Calculated properties

Task: estimate the PET-MAD-S 1.6 (machine-learned potential) result for ZnGeN2 in I-42d.
Answer: incompressibility 179 GPa

Task: estimate the HSE06+D3 result for PtHgCl6 in C2/m (+1.5% uniaxial strain along [001]).
Answer: maximum first-shell Hg–neighbour separation r_max 2.953 Å and mean transverse strain ε_trans -0.447 %

Task: estimate the HSE result for HfIrGa5 in P4/mmm.
Answer: theoretical Eg 0.00 eV

Task: estimate the B3PW91 result for TiAg2BaF8 in P2/m.
Answer: theoretical minimum direct energy gap 3.966 eV

Q: What does PBEsol on HSE06 bands + SOC give for B2NP in Pmc21 (-1.2% biaxial strain in the (100) plane) (remark: doubtful)?
A: The electron mobility averaged over all directions at 300 K is 709.2 cm² V⁻¹ s⁻¹, the average in-plane electron mobility at 300 K (strain plane) is 296.0 cm² V⁻¹ s⁻¹, the electron drift mobility at 300 K, perpendicular to the strain plane is 1535 cm² V⁻¹ s⁻¹, the p-type carrier mobility at 300 K (orientational average) is 932.2 cm² V⁻¹ s⁻¹, the average hole drift mobility in the plane of strain at 300 K is 435.9 cm² V⁻¹ s⁻¹ and the μp normal to the strained plane at 300 K is 1925 cm² V⁻¹ s⁻¹.

Task: estimate the GFN1-xTB (tight binding) result for Al3PAs2 in I-4m2.
Answer: volume per atom 21.5 Å3/atom

Q: What does MVS give for K2ScTlI6 in R3?
A: The harmonic mean of the directional hole effective masses is 1.356 m_0.

Task: estimate the r2SCAN+D3(BJ) result for Sn3GeS2Se6 in P3m1 (+0.8% biaxial strain in the (0001) plane).
Answer: theoretical Eg 0.38 eV

Q: What does GGA-PBEsol give for MnRh2Al3 in P4/mmm (on the lattice of MnCo2Al3)?
A: The wavenumber of the lowest-lying optical phonon at the Brillouin zone centre (negative if imaginary) is 147.3 cm-1.

Task: estimate the LDA result for AgC2SeSO6F6 in P1 (remark: doubtful: it includes the strain energy of another functional's geometry).
Answer: formation enthalpy -1.14 eV per atom

Task: estimate the GGA-PBEsol result for InZnBa4 in P4/mmm (remark: without LO-TO splitting).
Answer: highest phonon wavenumber at q = 0 (without LO–TO splitting) 101 cm-1

Q: What does r2SCAN+D3(BJ)-ATM give for SnNa2F6 in P-31m?
A: The volume per atom is 13.3 Å3/atom.